Compound & Space group & Case & Method & Remark & Result & observed \\
\hline
orthorhombic ZnHf3 & Pmm2 & - & PBEsol & - & electronic DOS in a window of about ±0.2 eV centered on the Fermi energy 0.879 states/eV per atom & - \\
LaYH2O4 & Pm & - & PBE & - & directional harmonic mean hole mass ⟨1/m_h*⟩⁻¹ 2.277 m_e & - \\
monoclinic ordered Hg0.125Zn0.875Se0.125Te0.875 & Pm & +2% uniaxial strain along [001], other dimensions held & r²SCAN & - & average distance from each atom to its closest neighbor 2.636 Å; minimum distance from Te to its nearest neighbors 2.635 Å; longest Te–neighbour distance in the first coordination sphere 2.805 Å & - \\
BiSb3S6 & - & 2D sheet & LAK & doubtful & conduction band minimum below the vacuum level 4.9 eV & - \\
beta-Fe2PO5 & - & at 10 GPa & r²SCAN & - & net spin moment 0.0 μB per atom & - \\
monoclinic gallium oxide & - & +3% biaxial strain in the (100) plane & PET-OMat-S (machine-learned potential) & - & strain energy E_s 12.82 meV atom⁻¹; average in-plane stress (tensile positive) 5.996 GPa & - \\
tetragonal Cs2SiCl2F4 & I4/mmm & - & vdW-DF-C09 & - & electron band mass 0.57 m_e & - \\
hexagonal tin disulfide & P63/mmc & - & PBE+D3(BJ) & - & mass density 4.616 g/cc; average distance from each atom to its closest neighbor 2.631 Å; a 3.597 Å; smallest separation between any tin atom and another atom 2.631 Å & SnS2 (berndtite (beta), P-3m1): density = 4.46 g/cm³ \\
trigonal Co8Ta3Ti & P3m1 & +1.5% uniaxial strain along [0001] & LDA & - & a 4.624 Å; unit-cell edge length c 7.686 Å; mass density 12.39 g/cc; average distance from each atom to its closest neighbor 2.440 Å; minimum distance from Co to its nearest neighbors 2.295 Å; longest Co–neighbour distance in the first coordination sphere 2.353 Å & - \\
tetragonal BAl2Sb3 & I-4m2 & - & r²SCAN & - & calculated E_gap 0.3 eV & - \\
rhombohedral zinc tin nitride & R3m & - & r²SCAN & - & lowest zone-center optical phonon frequency (negative if imaginary) 95.27 cm⁻¹ & - \\
Ba2AlNbO6 & Fm-3m & - & PBE+D3(BJ) & - & Debye temperature (elastic) 560.6 K & - \\